Simulation summary

low-density amorphous InGaZnO4 (5.24 g/cm³), O atom (bonded to 2 In and 1 Zn at 1.91 to 2.05 Å), quenched structure 8, no defects | LAK on r2SCAN geometries (remark: such values missed their lab check; a learned potential made the glass) | quadrupole coupling C_Q of ¹⁷O 5.25 MHz
gas-phase reaction [LaI3]2 → 2 LaI3 | ωB97M-V//PBE0-D3(BJ) in PySCF (remark: not checked against measurements) | dissociation enthalpy at 298 K 207.6 kJ/mol
gaseous LaCl2(OH) | PBE0-D3(BJ) | dipole moment 4.21 D | HOMO energy -8.39 eV | theoretical HOMO-LUMO gap 6.33 eV | zero-point energy 35.9 kJ/mol | standard entropy at 298 K 367 J/(mol K) | harmonic wavenumber of the strongest infrared band 588 cm-1
amorphous indium zinc oxide with an atomic In:Zn ratio of 1:5, Zn atom (bonded to 3 O; to 4 O without the defect; 2.65 Å from the defect) at an O vacancy (charge +2; the missing O was bonded to 4 Zn; nearest metals Zn at 2.1 Å, Zn at 2.5 Å, Zn at 2.6 Å, Zn at 2.7 Å and Zn at 3.7 Å) | HSE06 on r2SCAN geometries (remark: such values missed their lab check; a learned potential made the glass; includes a lasting rearrangement of the glass) | quadrupole coupling C_Q of ⁶⁷Zn 49.4 MHz
gas-phase dissociative electron attachment e⁻ + MoO2Cl(NMe2) → MoO2(NMe2)⁻ + Cl | ωB97M-V//ωB97X-D3(BJ) (remark: not checked against measurements; far from the other functionals) | thermochemical threshold energy at 0 K 2.63 eV
w-AlN, point defect Re_Al, charge state q = 0 | PBEsol | on-site force constant of Re (softest direction) 15.3 eV/Å² | on-site force constant of Re (intermediate direction) 37.8 eV/Å² | on-site force constant of Re (stiffest direction) 37.8 eV/Å²
Si(100)-(2×1), with one OH and one H on each dimer, and every OH on the same side of the row, recoil ejection of Si(OH) from the surface, kick along the outward normal to the group Si(OH) as a whole, which has 3 Si-Si bonds to the surface and whose Si lies 2.04 Å below the highest atom, 1.18 nm² cell at 0 K | PBEsol on r2SCAN geometries (remark: the same calculation in r2SCAN missed its lab check on differences between elements' cohesive energies) | frozen-atom removal energy (to take neutral Si(OH) far away with every atom frozen) 6.30 eV
amorphous multicomponent oxide with In, Ga and Zn cations in a mole ratio of 1:1:2, Ga atom (neighbours O at 1.83, 1.84 and 1.97 Å; H at 1.61 Å; nearest metal Zn at 2.93 Å; 1.61 Å from the defect) at an O vacancy holding one H (charge 0; as H on metal; the missing O was bonded to 1 In, 1 Ga and 2 Zn; nearest metals Ga at 1.8 Å, Zn at 2.3 Å, In at 2.5 Å, Zn at 2.5 Å and Ga at 3.4 Å) | LAK on r2SCAN geometries (remark: not checked against measurements; a learned potential made the glass; the isotropic part lacks core polarization; this form is never the stable one in HSE06) | isotropic ⁶⁹Ga hyperfine coupling 360 MHz | principal ⁶⁹Ga hyperfine value (smallest in size) 342 MHz | principal ⁶⁹Ga hyperfine value (middle in size) 343 MHz | principal ⁶⁹Ga hyperfine value (largest in size) 394 MHz
alpha-Al2O3 (R-3c), Hf on Al's site, net spin 0 μB at charge +1 and 1 μB at charge 0 | HSE06 | transition level above valence band (+1/0) 6.78 eV | transition level below conduction band (+1/0) 1.34 eV
reaction MoH2Cp2* → MoHCp2* + H* on Si-terminated tetragonal MoSi2(112) | rev-vdW-DF2 (remark: this method missed its lab check) | activation barrier from the adsorbed reactant 0.37 eV | energy of the transition state relative to the gas-phase reactant -0.97 eV
formation of cyclo[CCHCH(O)CHCHCH]* and H* from cyclo[CH(O)CHCHCHCHCH]* on the Mo(321) facet | rev-vdW-DF2 (remark: this method missed its lab check) | activation barrier from the adsorbed reactant 1.12 eV
8-formula-unit cell of brookite TiO2 with 2 Hf substituted for Ti, one quasi-random cell, stress-free, space group Pc | HSE06 on r2SCAN+rVV10 geometries (remark: not checked against measurements; the brookite cell's phonons weren't tested) | theoretical band gap 4.21 eV
*SiHF2 → *SiHF + *F on CoSi2(111) (Si-terminated) | r2SCAN+rVV10//rev-vdW-DF2 (remark: not checked against measurements) | reaction energy (each species adsorbed separately) 0.18 eV
the gas-phase dissociative electron attachment e⁻ + CF2=CFCH=CH2 → C2F3 + C2H3⁻, parent molecule: 1,1,2-trifluoro-1,3-butadiene | ωB97M-V//ωB97X-D3(BJ) (remark: not checked against measurements) | thermochemical threshold energy at 0 K 4.67 eV
gas-phase dissociative ionization e⁻ + NiCl2(SMe2) → NiCl2 + Me2S⁺ + 2 e⁻ | B2GP-PLYP-D3(BJ)//ωB97X-D3(BJ) (remark: not checked against measurements) | thermochemical threshold energy at 0 K 9.69 eV
the gas-phase reaction W(CO)5(NCMe) → W(CO)5 + MeCN, NCMe: acetonitrile | CCSD(T)//PBE0-D3(BJ) | bond dissociation enthalpy at 298 K 143.7 kJ/mol
gas-phase dissociative ionization e⁻ + SnH3(iPr) → SnH3 + iPr⁺ + 2 e⁻ | ωB97M-V//ωB97X-D3(BJ) (remark: not checked against measurements) | thermochemical threshold energy at 0 K 9.80 eV
gaseous PtBr(CO)2, name: bromodicarbonylplatinum | binary-encounter-Bethe (BEB) theory on Hartree-Fock orbitals with an ωB97M-V threshold (remark: not checked against measurements; Hartree-Fock's electronic state may differ from DFT's) | total electron-impact ionization cross section at 10 eV 0.114 Å² | total electron-impact ionization cross section at 12 eV 0.843 Å² | total electron-impact ionization cross section at 15 eV 2.43 Å² | total electron-impact ionization cross section at 20 eV 5.06 Å² | total electron-impact ionization cross section at 30 eV 9.33 Å² | total electron-impact ionization cross section at 50 eV 13.0 Å²
amorphous indium zinc oxide with an atomic In:Zn ratio of 1:1, In atom (bonded to 5 O and 1 H; to 6 O without the defect; 2.27 Å from the defect) at an O vacancy holding two H (charge 0; as two H on metals; the missing O was bonded to 4 In; nearest metals In at 2.1 Å, In at 2.1 Å, In at 2.3 Å, In at 2.5 Å and In at 3.5 Å) | r2SCAN (remark: not checked against measurements; a learned potential made the glass; includes a lasting rearrangement of the glass; with the core hole its sign may differ) | initial-state In 1s binding-energy shift (relative to its element's mean in the defect-free film) -0.45 eV | initial-state In 1s binding-energy shift (relative to the same atom without the defect) 0.39 eV
gaseous AlCl2(SMe)⁻, doublet, anion of: dichloro(methanethiolato)aluminium | ωB97X-D3(BJ) | shortest Al-Cl distance (center to ligand) 2.192 Å | longest Al-Cl distance (center to ligand) 2.206 Å | Al-S distance 2.257 Å | Cl-Al-Cl angle 109 degrees | smallest Cl-Al-S angle 105 degrees | largest Cl-Al-S angle 108 degrees
bare NiO(100), reaction Ni* + HfCl4(g) → [1 Hf in Ni's place, with 2 Cl adsorbed]* + NiCl2(g) at a top Ni atom (originally bonded to 5 O), 1.38 nm² cell | r2SCAN+rVV10 (remark: not checked against measurements) | reaction energy of the conversion -1.46 eV
gaseous TiO(OH), name: hydroxooxotitanium | ωB97M-V//ωB97X-D3(BJ) (remark: not checked against measurements; unsure, as CCSD(T) disagrees) | vertical ionization energy 7.92 eV
dissociation of SiH2N(C(CH3)(NCH3))(CH3)* into Me-amd* and SiH2* on Ru(10-15), Me-amd: N,N'-dimethylacetamidinate | harmonic transition-state theory on rev-vdW-DF2 (remark: this method missed its lab check on barriers; further bonds break past the saddle) | log10 of the forward rate constant in s⁻¹ (200 °C) 11.4 | log10 of the forward rate constant in s⁻¹ (300 °C) 11.8 | log10 of the forward rate constant in s⁻¹ (400 °C) 12.1 | log10 of the backward rate constant in s⁻¹ (300 °C, per site at unit coverages) 7.8
SiC (polytype 4H, P63mc) with 3.8×10²⁰ cm⁻³ of B impurities at 0.781% occupancy of the Si sublattice, uncharged dopants in a regular array, each on a hexagonal site next to 4 carbon atoms, r2SCAN lattice as before doping, 3m symmetry at the dopant, SOC ignored | TASK on r2SCAN geometries (remark: not checked against measurements; another form is close in energy, and other methods may prefer it) | Fermi level below the valence band edge 0.078 eV | Fermi level below the conduction band edge 2.974 eV
the aqueous cleavage of the Si-F bond of Si(OH)2F-F by water, 3 further explicit waters, in pure water, associative path | LC-ωPBE-D3(BJ)/SMD//B3LYP-D4 (remark: this method missed its lab check; the change with temperature is unreliable) | log10 of the Eyring rate per bond in s⁻¹ (80 °C, in pure water) 5.0 | log10 of the Eyring rate per bond in s⁻¹ (160 °C, in pure water) 4.8
Ti adatom on freestanding 1H-MoS2 (monolayer, ε = 6% biaxial tension) with one S vacancy on each side, nearest to each other | r2SCAN+rVV10 (remark: not checked against measurements; the saddle is unconfirmed; assumes that the spin changes freely; leaving the opening costs more) | barrier to pass through the sheet from where it lands 1.14 eV
adlayer of dmap on Al-terminated θ-CuAl2(001), 1.46 nm² cell, dmap: 1-dimethylamino-2-propoxide | rev-vdW-DF2 (remark: not checked against measurements; the surface itself rearranges; may be far too high, as forms that rebuild the surface were set aside) | mean formation energy per adsorbate (4.8 per nm², against CH4(g), H2O(g), NH3(g) and H2(g)) 3.49 eV
the gas-phase dissociative electron attachment e⁻ + Ti(NH2)2(NMe2)2 → Ti(NH2)(NMe2)2 + NH2⁻ | r2SCAN-D4//ωB97X-D3(BJ) (remark: not checked against measurements) | thermochemical threshold energy at 0 K 3.22 eV
surface of dried amorphous SiO2, with exposed Si atoms under strain and 1.4 free OH per square nanometre, O atom (bonded to H and C, and to Si of the surface) of intact adsorbed iPrOH, coverage = 0.69/nm2 | PBEsol ΔSCF on r2SCAN+rVV10 geometries (remark: its lab check passed, but had no case like this; one small patch, and a learned potential made the glass; the surface is metastable, as it has a lower form; at best metastable, as a reacted form is lower) | core-level O 1s binding energy (from the vacuum level of the adsorbate-free surface, calibrated to one measured line) 541.02 eV | core-level O 1s binding-energy shift (relative to the substrate's own line) 2.84 eV
Ni_Ta in Al3Ta(110) (Al-terminated, site depth 1.3 Å) | rev-vdW-DF2 | height of Ni above the clean surface's top atoms -1.52 Å | displacement of Ni from the lattice site 0.26 Å | distance from Ni to the nearest Al 2.40 Å | Bader charge of Ni -1.05 e | largest displacement of a host atom 0.13 Å
β-Si3N4 (P63/m), point defect O_N, substitutional on Wyckoff letter c (multiplicity 2), silicon coordination number 3, mean neighbour distance 1.73 Å | DD-RSH-CAM (remark: this method missed its lab check) | highest stable charge 1 e | lowest stable charge -1 e
P42/nmc tetragonal ZrO2, Mg on 3.12% of cation sites, compensating O vacancies on 1.56% of O sites, +2% biaxial strain relative to the polar phase's (111) plane, lowest-energy orientation for this phase, one Zr31MgO63 SQS cell | r2SCAN+rVV10 (remark: the tetragonal cell is distorted, and is tetragonal only on average) | mean Bader charge of Mg 1.77 e | mean Bader charge of Zr 2.69 e | mean Bader charge of O -1.35 e